Calculated properties

## Sr2Ca2Cd2As2SbP [Cm, #8]
PBEsol results
remark: doubtful
mean high-frequency relative permittivity: 11.19
n_∞ (orientational average): 3.345

## SrZrP2O8 [C2/m, #12]
PBEsol results
mean high-frequency relative permittivity: 3.111
n_∞ (orientational average): 1.764